{"formula": "orthorhombic CuAsS", "sg": "Pmn21, #31", "xc": "HSE03+SOC", "density of states within about 0.2 eV of the Fermi level [states/eV per atom]": 0.278}